Calculated properties

- CH₂CF₂ adsorbed on the Ir(111) surface: r²SCAN+rVV10//rev-vdW-DF2 (remark: the same calculation in rev-vdW-DF2 missed its lab check) E_ad (negative = bound) -1.72 eV, formation energy w.r.t. CH₄(g) + HF(g) + H₂(g) 2.33 eV
- gas-phase dissociative ionization e⁻ + MoCp(OH)2 → Mo(OH)2 + Cp⁺ + 2 e⁻: r²SCAN-D4//ωB97X-D3(BJ) (remark: not checked against measurements; a ground state's spin is unsure) thermodynamic energy threshold E_thr at 0 K 11.51 eV
- gaseous SiMe(NMe2)2, name: bis(dimethylamido)(methyl)silicon: ωB97M-V without VV10//ωB97X-D3(BJ) (remark: not checked against measurements) average static electronic dipole polarizability 17.4 Å³
- Pt [Fm-3m], free-standing 0.39 nm thick (100) film, 2 atomic layers: DFT-PBEsol Fermi-level DOS per atom 2.06 states/(eV atom)
- the aqueous cleavage of the Si-N bond of Si(OSiH3)(NH2)2-NHSiH3 (a cluster model of silicon oxynitride) by acid hydrolysis with H3O⁺, 3 further explicit waters, etchant at 1 mol/L, associative path: ωB97M-V/C-PCM//B3LYP-D4 (remark: this method missed its lab check; the change with temperature is unreliable; probably overstates the barrier, as another protonated group would leave first; ωB97M-V's Si-N barriers are far below those from measured etch rates) per-bond log10 TST rate (rate in s⁻¹) for 1 M etchant at T = 80 °C 3.8, per-bond log10 TST rate (rate in s⁻¹) for 1 M etchant at T = 160 °C 5.1
- bare molybdenum(110), tetrakis(dimethylamido)hafnium adsorbed on a full inhibitor layer of acetylacetone (enol) (bound by Hacac → C5H7O2* + ½ H2; 3.3 per nm²), less one molecule per cell,, cell footprint 1.54 nm²: transition-state theory on optB88-vdW//r²SCAN+rVV10 (remark: not checked against measurements; with estimated vibrations) Arrhenius activation energy E_a,des for desorption of the intact molecule, T = 250 °C 0.88 eV, log10 of the first-order rate constant for molecular desorption in s⁻¹ at 150 °C 8.6, log10 of the first-order rate constant for molecular desorption in s⁻¹ at 250 °C 10.7, log10 of the first-order rate constant for molecular desorption in s⁻¹ at 350 °C 12.0
- a-InGaZnO (In:Ga:Zn = 2:1:1), In atom (bonded to 5 O at 2.05 to 2.17 Å), pristine structure from quench run 2: r²SCAN with semicore states (remark: such values missed their lab check, which had only other elements; a learned potential made the glass; the sign means little, as η is near 1) ¹¹⁵In quadrupolar coupling constant C_Q 189 MHz
- asymmetric 38.8° grain boundary (-8 -11 10)/(16 -5 -2) (Σ95) in L12 Al3Sc: DFT-r2SCAN (remark: not checked against measurements) GBE 1.17 J m-2
- perovskite SrTiO₃/CaZrO₃ (111) superlattice, 2 and 2 cation planes in turn, stress-free, space group R3, pseudocubic axes a ≤ b ≤ c: DFT-PBEsol (remark: not checked against measurements; the cell is polar, so this may be a frozen ferroelectric's response; omits the quantum motion that keeps real SrTiO3 non-polar) point-charge polarization with formal ionic charges 32.7 μC/cm2
- a shorted capacitor of polar (Pca21) Hf0.5Zr0.5O2 (001) between W(110) electrodes, 8 cation planes thick, ordered alloy, bcc W strained to fit the film, abrupt single-domain model, polarization counted from cubic fluorite, with 1/2 O added and 1/2 H added for each outermost cation at its top interface, polarized toward the top interface, at the interface that the polarization points toward: r²SCAN+rVV10 (remark: not checked against measurements) d(outermost film cations–first electrode plane) 2.77 Å, out-of-plane buckling of the electrode's atomic layer adjacent to the film 0.37 Å, net charge of the nearer electrode half by Bader partitioning, normalised to interface area 4.78 e/nm², average net Bader charge of the outermost H in the film -0.49 e, average net Bader charge of the outermost O in the film -1.25 e, furthest extent of the film's hydrogen beyond its last cation layer towards the electrode 2.00 Å
- a-InGaZnO (In:Ga:Zn = 10:1:1), In atom (bonded to 5 O at 2.05 to 2.37 Å), pristine structure from quench run 3: r²SCAN with semicore states (remark: such values missed their lab check, which had only other elements; a learned potential made the glass) ¹¹⁵In quadrupolar coupling constant C_Q -142 MHz
- polar orthorhombic (Pca21) Hf0.5Zr0.5O2 with C on 3.12% of the cation sites, stress-free, one quasi-random Zr16Hf15CO64 cell: DFT-r2SCAN (remark: not checked against measurements) a lattice parameter 5.266 Å, b lattice parameter 5.057 Å, unit-cell parameter c 5.081 Å
- dissociation of adsorbed Al(CH₃)₂BrCl into Al(CH₃)₂Br* and Cl* on Al-terminated Al₃Ti(110): r²SCAN+rVV10//rev-vdW-DF2 (remark: this method puts whole depositions too far uphill; an adsorbate has partly split) reaction energy relative to isolated adsorbed species, without coadsorbate interactions 0.04 eV
- amorphous SiO2 with 4.1 OH per nm², TiCl4 adsorbed on a full inhibitor layer of acetic acid (bound by AcOH + OH* → C2H3O2* + H2O; 3.4 per nm²), 1.45 nm² cell: transition-state theory on optB88-vdW//r²SCAN+rVV10 (remark: not checked against measurements; one patch of a glass that a learned potential made; the slab has a lower form; with estimated vibrations) Arrhenius activation energy E_a,des for desorption of the intact molecule, T = 250 °C 0.87 eV, log10 of the first-order rate constant for molecular desorption in s⁻¹ at 150 °C 7.3, log10 of the first-order rate constant for molecular desorption in s⁻¹ at 250 °C 9.3, log10 of the first-order rate constant for molecular desorption in s⁻¹ at 350 °C 10.6
- zinc blende SiGe, vacancy on the Ge sublattice, an ordered alloy, charge -2, spin 1, about D2d symmetry, nucleus: Si with 3 Ge at 2.43 to 2.50 Å, with the most spin, mean of 4 alike: DFT-HSE06 (remark: a lower, rearranged state exists; the state is in doubt; the isotropic part lacks core polarization) ²⁹Si Fermi contact term -232 MHz, ²⁹Si dipolar hyperfine coupling T (A∥ = a_iso + 2T) -9.34 MHz
- reaction acac* → CH3C(O)CHC(CH2)O* + H* on Al-terminated θ-CuAl2(001), acac: acetylacetonate: harmonic transition-state theory on optB88-vdW//rev-vdW-DF2 (remark: the same calculation in rev-vdW-DF2 missed its lab check on barriers; the surface itself rearranges) log₁₀ of the forward rate constant k_f (s⁻¹) at 200 °C 2.8, log₁₀ of the forward rate constant k_f (s⁻¹) at 300 °C 4.5, log₁₀ of the forward rate constant k_f (s⁻¹) at 400 °C 5.7, common logarithm of the rate constant of the back reaction in s⁻¹ per site, at 300 °C and unit coverages 3.3
- amorphous HfO2 with 6.7 OH per nm², HfCl4 adsorbed on a full inhibitor layer of CF3COOH (bound by CF3COOH + OH* → C2O2F3* + H2O; 4.2 per nm²), less one molecule per cell,, 1.19 nm² cell: rev-vdW-DF2//r²SCAN+rVV10 (remark: not checked against measurements; one patch of a glass that a learned potential made) non-dissociative adsorption energy (negative if bound) -0.53 eV
- single gas-phase pair of neutral Cr and Zr atoms, lowest state found, E(AB) − E(A) − E(B): scalar-relativistic r²SCAN (remark: not checked against measurements; r2SCAN's free Zr atom has a configuration that isn't the lowest in CCSD(T)) interatomic potential at 0.9 Å 171.9 eV, interatomic potential at 1 Å 100.8 eV, interatomic potential at 1.1 Å 59.63 eV, interatomic potential at 1.2 Å 34.85 eV, interatomic potential at 1.3 Å 19.70 eV, interatomic potential at 1.4 Å 10.58 eV
- the reaction Ta(CH3O)5* → Ta(CH3O)4* + CH3O* on Al-terminated Al3Ta(110) precovered with 17.2 Al per nm², 1.86 nm² cell: rev-vdW-DF2 (remark: the barrier may be too high, as the path starts above the reactants' lowest state) d_TS(Ta-O), breaking bond 2.28 Å, imaginary frequency of the transition state (magnitude, rigid slab) 26 cm^-1, Q_ads^TS (Bader, net) -2.00 e, ZPE correction to E_a,fwd 0.03 eV
- unsupported (111) nanosheet comprising 4 cationic layers of m-Hf₀.₅Zr₀.₅O₂ (P21/c), interleaved Hf and Zr atomic planes, adsorbate-free: one-shot HSE06 on r²SCAN+rVV10 orbitals and geometries (remark: this method missed its lab check; the k-mesh can miss a band edge) bulk-referenced ionization potential (average of the two surfaces) 8.02 eV
- bare tungsten(110), reaction SiH(NMe2)3 → Si(NMe2)3* + H* (SiH(NMe2)3 = tris(dimethylamino)silane) at a full inhibitor layer of aniline (bound by aniline → C6H6N* + ½ H2; 2.0 per nm²), less one molecule per cell,, cell footprint 1.48 nm²: r²SCAN+rVV10 (remark: not checked against measurements; from a constrained structure, not a true saddle) ΔE_TS (vs. separated reactants) -2.62 eV
- ZnO, Zn-site Ag, charge 0, spin 1/2, about C3v symmetry, nucleus: Zn with 4 O at 1.94 to 1.98 Å, 3.3 Å from the atom with the most spin, mean of 6 alike: PBEsol on HSE06 geometries ⁶⁷Zn electric quadrupole coupling e²qQ/h -5.46 MHz, ∫(ρ↑ − ρ↓) dV over the atom's Voronoi cell 0.002 electrons
- gas-phase dissociative electron attachment e⁻ + GeMe2(OMe)2 → GeMe(OMe)2 + CH3⁻: ωB97M-V//ωB97X-D3(BJ) (remark: not checked against measurements) thermodynamic energy threshold E_thr at 0 K 3.40 eV
- second intermediate in the aqueous cleavage of the Si-N bond of Si(NH2)2F-NHSiH3 (a cluster model of silicon nitride) by F⁻, 2 further explicit waters, etchant at 1 mol/L, associative path; at this point: adduct: B3LYP-D4/C-PCM Si-N bond distance (bond to the leaving group) 1.740 Å, silicon–oxygen distance in the new bond 1.669 Å, new bond–leaving group bond angle 119 degrees
- the first transition state in the aqueous cleavage of the Si-O bond of Si(OH)2-O in the ring Si(OH)2O(SiH2O) (a cluster model of strained SiO2) by H3PO4, 3 further explicit waters, etchant at 1 mol/L, associative path; at this point: Si-O forms: B3LYP-D4/C-PCM Si-O bond distance (bond to the leaving group) 1.703 Å, magnitude of the imaginary frequency ν‡ 87 cm^-1, forming Si–O bond distance 2.360 Å, angle of the bond being formed to the leaving-group bond 82 degrees
- gas-phase reaction S(OEt)2 → SH(OEt) + MeCHO: PBE0-D3(BJ) (remark: not checked against measurements) enthalpy change of the reaction at 298 K 22.5 kJ/mol, reaction entropy at 298 K and 1 bar 184 J/(mol K)
- gaseous WCp(CO)(NO)⁻, anion of: carbonyl(cyclopentadienyl)(nitrosyl)tungsten: ωB97M-V//ωB97X-D3(BJ) multiplicity of the electronic ground state 2
- Si(100)-(2×1) passivated with one H per dimer atom (two per dimer), etch step (*Si)2(*SiH)GeH + H2O2(g) → (*Si)2GeH(OH) + *SiH(OH) (H2O2 breaking the Ge-Si dimer bond; Ge in place of the reacting Si atom), simulation cell with a 1.18 nm² cross-section parallel to the surface: HSE06-D3(BJ)//r²SCAN+rVV10 (remark: not checked against measurements) binding energy of the reactant on the surface before reaction (negative if bound) -0.21 eV, reaction energy ΔE_r from the isolated reactants to the product -4.45 eV
- single gas-phase pair of neutral Co and Os atoms, lowest state found, E(AB) − E(A) − E(B): scalar-relativistic LDA (remark: not checked against measurements) interatomic potential at 0.8 Å 396.2 eV, interatomic potential at 0.9 Å 226.8 eV
- gas-phase dissociative ionization e⁻ + InBr3(OMe2) → InBr3⁺ + Me2O + 2 e⁻: ωB97M-V//ωB97X-D3(BJ) (remark: not checked against measurements) thermodynamic energy threshold E_thr at 0 K 11.16 eV
- surface reaction CH₂CH₂I_ads → C₂H₄_ads + I_ads on single-crystal Co(0001): harmonic transition-state theory on RPBE//rev-vdW-DF2 (remark: no saddle, as the path falls straight to the products; a reactant or product has no intact minimum) common logarithm of the rate constant of the back reaction in s⁻¹ per site, at 300 °C and unit coverages -4.2
- cleavage of free BCl₃(OH₂)⁺ into BCl₂(OH₂) and Cl with the charge retained on the Cl fragment: ωB97M-V//ωB97X-D3(BJ) (remark: not checked against measurements) energy change on dissociation at 0 K 7.85 eV